Simulation summary

We ran r2SCAN meta-GGA on amorphous Si₃₅.₃Ca₅.₇O₂₄.₂N₃₄.₈ (remark: a learned potential made the glass) and found that its zero-frequency dielectric constant is 8.15.